rev-vdW-DF2 run on splitting of CHCHCHCHCCHC* into co-products CHCHCCHC* and C2H2* on the (111) face of rhodium finished: C–C separation in the transition state of the bond undergoing scission = 1.99 angstrom, absolute value of the transition-state imaginary frequency, frozen slab = 485 cm-1, net charge on the adsorbate at the saddle point (Bader partitioning) = -0.86 e, ΔE_ZPE‡ for the forward reaction = -0.07 eV
rev-vdW-DF2 run on the reaction CCCC* → 2 C2* on Si-terminated IrSi(011) (axes b < a < c) finished: C–C separation in the transition state of the bond undergoing scission = 2.21 angstrom, absolute value of the transition-state imaginary frequency, frozen slab = 429 cm-1, net charge on the adsorbate at the saddle point (Bader partitioning) = -2.03 e, ΔE_ZPE‡ for the forward reaction = -0.07 eV
rev-vdW-DF2 run on splitting of CH2C(CH2)CO* into co-products CH2CCH2* and CO* on the (10-11) face of ruthenium finished: C–C separation in the transition state of the bond undergoing scission = 1.72 angstrom, absolute value of the transition-state imaginary frequency, frozen slab = 292 cm-1, net charge on the adsorbate at the saddle point (Bader partitioning) = -0.72 e, ΔE_ZPE‡ for the forward reaction = -0.07 eV
rev-vdW-DF2 run on splitting of CH2CCCHCH2CHC* into co-products CCHCH2CHC* and CH2C* on the (111) face of iridium finished: C–C separation in the transition state of the bond undergoing scission = 1.89 angstrom, absolute value of the transition-state imaginary frequency, frozen slab = 646 cm-1, net charge on the adsorbate at the saddle point (Bader partitioning) = -0.78 e, ΔE_ZPE‡ for the forward reaction = -0.06 eV
rev-vdW-DF2 run on splitting of CH3C(O)2CHC(CH3)O* into co-products CH3C(CH)O* and CH3C(O)O* on the (111) face of nickel finished: C–C separation in the transition state of the bond undergoing scission = 1.89 angstrom, absolute value of the transition-state imaginary frequency, frozen slab = 328 cm-1, net charge on the adsorbate at the saddle point (Bader partitioning) = -1.53 e, ΔE_ZPE‡ for the forward reaction = -0.06 eV
rev-vdW-DF2 run on CH2CHCH* → C2H2* + CH2* over Ni-terminated δ-Ni2Si (100) (b < a < c) (remark: the surface itself rearranges) finished: C–C separation in the transition state of the bond undergoing scission = 2.06 angstrom, absolute value of the transition-state imaginary frequency, frozen slab = 263 cm-1, net charge on the adsorbate at the saddle point (Bader partitioning) = -1.61 e, ΔE_ZPE‡ for the forward reaction = -0.09 eV
rev-vdW-DF2 run on the reaction CH2CCH* → CH2C* + CH* on Al/Rh-terminated RhAl(110) finished: C–C separation in the transition state of the bond undergoing scission = 2.09 angstrom, absolute value of the transition-state imaginary frequency, frozen slab = 181 cm-1, net charge on the adsorbate at the saddle point (Bader partitioning) = -1.23 e, ΔE_ZPE‡ for the forward reaction = -0.08 eV
rev-vdW-DF2 run on splitting of CH3CH2C(O)CCHCHC* into co-products CH3CH2CO* and CCHCHC* on the (0001) face of cobalt finished: C–C separation in the transition state of the bond undergoing scission = 1.90 angstrom, absolute value of the transition-state imaginary frequency, frozen slab = 257 cm-1, net charge on the adsorbate at the saddle point (Bader partitioning) = -1.36 e, ΔE_ZPE‡ for the forward reaction = -0.04 eV
rev-vdW-DF2 run on splitting of CC(O)CO* into co-products CCO* and CO* on the (111) face of molybdenum finished: C–C separation in the transition state of the bond undergoing scission = 1.88 angstrom, absolute value of the transition-state imaginary frequency, frozen slab = 305 cm-1, net charge on the adsorbate at the saddle point (Bader partitioning) = -2.61 e, ΔE_ZPE‡ for the forward reaction = -0.07 eV
rev-vdW-DF2 run on the reaction C2* → 2 C* on Si-terminated C54-TiSi2(111) finished: C–C separation in the transition state of the bond undergoing scission = 2.11 angstrom, absolute value of the transition-state imaginary frequency, frozen slab = 272 cm-1, net charge on the adsorbate at the saddle point (Bader partitioning) = -3.96 e, ΔE_ZPE‡ for the forward reaction = -0.03 eV
rev-vdW-DF2 run on dissociation step *CHCHCHCHC → *CHCHCHC + *CH on the (110) facet of NiAl terminated by both Al and Ni finished: C–C separation in the transition state of the bond undergoing scission = 1.98 angstrom, absolute value of the transition-state imaginary frequency, frozen slab = 402 cm-1, net charge on the adsorbate at the saddle point (Bader partitioning) = -2.77 e, ΔE_ZPE‡ for the forward reaction = -0.08 eV
rev-vdW-DF2 run on fragmentation of surface-bound CH2CCHCCH into CH2CCHC and CH adsorbates on NiSi(010) (Ni and Si in the terminating layer, unit cell edges b < a < c) finished: C–C separation in the transition state of the bond undergoing scission = 2.55 angstrom, absolute value of the transition-state imaginary frequency, frozen slab = 296 cm-1, net charge on the adsorbate at the saddle point (Bader partitioning) = -3.06 e, ΔE_ZPE‡ for the forward reaction = -0.09 eV
rev-vdW-DF2 run on the reaction CHC* → CH* + C* on Al-terminated RuAl(100) finished: C–C separation in the transition state of the bond undergoing scission = 2.32 angstrom, absolute value of the transition-state imaginary frequency, frozen slab = 171 cm-1, net charge on the adsorbate at the saddle point (Bader partitioning) = -3.30 e, ΔE_ZPE‡ for the forward reaction = -0.07 eV
rev-vdW-DF2 run on the reaction CHCHCHCC* → CHCHCH* + C2* on Si-terminated CoSi2(111) finished: C–C separation in the transition state of the bond undergoing scission = 2.07 angstrom, absolute value of the transition-state imaginary frequency, frozen slab = 444 cm-1, net charge on the adsorbate at the saddle point (Bader partitioning) = -2.87 e, ΔE_ZPE‡ for the forward reaction = -0.07 eV
rev-vdW-DF2 run on reaction C2H2* → 2 CH* on Si-terminated tetragonal MoSi2(112) precovered with 7.3 Si per nm², in-plane cell area 1.24 nm² (remark: the barrier may be too high, as the path starts above the reactants' lowest state; the surface itself rearranges; counts from the reactant's rearranged layer; the top may be too high, as its layer is in a higher form than the reactant's; the search may have missed a lower arrangement of the layer) finished: C–C separation in the transition state of the bond undergoing scission = 2.41 angstrom, absolute value of the transition-state imaginary frequency, frozen slab = 286 cm-1, net charge on the adsorbate at the saddle point (Bader partitioning) = -2.81 e, ΔE_ZPE‡ for the forward reaction = -0.10 eV
rev-vdW-DF2 run on CHCHC(ads) → C2H2(ads) + C(ads) on θ-CuAl2(001) with Al termination finished: C–C separation in the transition state of the bond undergoing scission = 2.19 angstrom, absolute value of the transition-state imaginary frequency, frozen slab = 134 cm-1, net charge on the adsorbate at the saddle point (Bader partitioning) = -3.93 e, ΔE_ZPE‡ for the forward reaction = -0.08 eV
rev-vdW-DF2 run on decomposition of surface-bound CCHCHCHCC to surface-bound CHCHCHC and C2 on silicon-terminated tetragonal WSi2(112) finished: C–C separation in the transition state of the bond undergoing scission = 2.12 angstrom, absolute value of the transition-state imaginary frequency, frozen slab = 244 cm-1, net charge on the adsorbate at the saddle point (Bader partitioning) = -4.13 e, ΔE_ZPE‡ for the forward reaction = -0.07 eV
rev-vdW-DF2 run on bond scission in CCCCC* to give CCCC* and a carbon adatom on the Ru/Si-terminated (110) facet of RuSi in its CsCl-type phase finished: C–C separation in the transition state of the bond undergoing scission = 2.04 angstrom, absolute value of the transition-state imaginary frequency, frozen slab = 382 cm-1, net charge on the adsorbate at the saddle point (Bader partitioning) = -3.43 e, ΔE_ZPE‡ for the forward reaction = -0.06 eV
rev-vdW-DF2 run on the reaction CH2C* → CH2* + C* on Si-terminated MnP-type RhSi(011) (axes b < a < c) finished: C–C separation in the transition state of the bond undergoing scission = 2.15 angstrom, absolute value of the transition-state imaginary frequency, frozen slab = 374 cm-1, net charge on the adsorbate at the saddle point (Bader partitioning) = -1.64 e, ΔE_ZPE‡ for the forward reaction = -0.08 eV
rev-vdW-DF2 run on the reaction cyclo[CCCHCHCH]* → CHCHCCCH* on Co/Si-terminated CoSi(100) precovered with 16.2 Si per nm², 1.17 nm² cell (remark: the barrier may be far too high, as the path may not begin at the reactant's lowest pose; the surface itself rearranges; the layer rearranges into a lower form than its reference; the layer is metastable) finished: C–C separation in the transition state of the bond undergoing scission = 2.23 angstrom, absolute value of the transition-state imaginary frequency, frozen slab = 493 cm-1, net charge on the adsorbate at the saddle point (Bader partitioning) = -2.54 e, ΔE_ZPE‡ for the forward reaction = -0.11 eV
rev-vdW-DF2 run on CH3C* → CH3* + C* on Al/Co-terminated CoAl(110) finished: C–C separation in the transition state of the bond undergoing scission = 2.06 angstrom, absolute value of the transition-state imaginary frequency, frozen slab = 414 cm-1, net charge on the adsorbate at the saddle point (Bader partitioning) = -1.48 e, ΔE_ZPE‡ for the forward reaction = -0.05 eV
rev-vdW-DF2 run on reaction CH2C* → CH2* + C* on Sc/Si-terminated ScSi(010) (axes c < a < b) (remark: the program warned about an electronic state) finished: C–C separation in the transition state of the bond undergoing scission = 2.64 angstrom, absolute value of the transition-state imaginary frequency, frozen slab = 257 cm-1, net charge on the adsorbate at the saddle point (Bader partitioning) = -2.67 e, ΔE_ZPE‡ for the forward reaction = -0.09 eV
rev-vdW-DF2 run on elementary step C2H2* → 2CH* on the Cu(111) surface (remark: the saddle has no imaginary mode on a rigid slab) finished: C–C separation in the transition state of the bond undergoing scission = 2.45 angstrom, net charge on the adsorbate at the saddle point (Bader partitioning) = -0.94 e, ΔE_ZPE‡ for the forward reaction = -0.09 eV
rev-vdW-DF2 run on splitting of CH3CH* into co-products CH3* and CH* on the (111) face of platinum finished: C–C separation in the transition state of the bond undergoing scission = 1.89 angstrom, absolute value of the transition-state imaginary frequency, frozen slab = 482 cm-1, net charge on the adsorbate at the saddle point (Bader partitioning) = -0.06 e, ΔE_ZPE‡ for the forward reaction = -0.07 eV
rev-vdW-DF2 run on reaction C2H4* → 2 CH2* on N-terminated ε-TaN(10-11) finished: C–C separation in the transition state of the bond undergoing scission = 2.20 angstrom, absolute value of the transition-state imaginary frequency, frozen slab = 480 cm-1, net charge on the adsorbate at the saddle point (Bader partitioning) = -1.16 e, ΔE_ZPE‡ for the forward reaction = -0.12 eV
rev-vdW-DF2 run on fragmentation of a C6 chain adsorbed on Al/Ir-terminated IrAl(110) into surface-bound CCCC and C2, chain-C6: a chain of bare carbon atoms finished: C–C separation in the transition state of the bond undergoing scission = 1.92 angstrom, absolute value of the transition-state imaginary frequency, frozen slab = 522 cm-1, net charge on the adsorbate at the saddle point (Bader partitioning) = -2.49 e, ΔE_ZPE‡ for the forward reaction = -0.05 eV
rev-vdW-DF2 run on dissociation step *CHCHCHCHCHC → *CHCHCH + *CHCHC on the (100) facet of TiN terminated by both N and Ti (remark: the saddle has no imaginary mode on a rigid slab) finished: C–C separation in the transition state of the bond undergoing scission = 2.54 angstrom, net charge on the adsorbate at the saddle point (Bader partitioning) = -0.94 e, ΔE_ZPE‡ for the forward reaction = -0.07 eV
rev-vdW-DF2 run on step with initial state cyclo[CCCH2CH2CH(O)CH]* and final state CCH2CH2CH(O)CHC* on W (110) finished: C–C separation in the transition state of the bond undergoing scission = 1.94 angstrom, absolute value of the transition-state imaginary frequency, frozen slab = 356 cm-1, net charge on the adsorbate at the saddle point (Bader partitioning) = -2.25 e, ΔE_ZPE‡ for the forward reaction = -0.07 eV